crystal  symmetry  case  lab value  theory  static dielectric constant
trigonal MgO  #156  applied [1-100]–[11-20] shear of +2.4%  unstrained MgO (halite, Fm-3m): static permittivity = 9.7  DFT (r2SCAN)  5.7
tetragonal CsLiTe₂Zn  #119  -  -  r2SCAN+D3(BJ)  9.6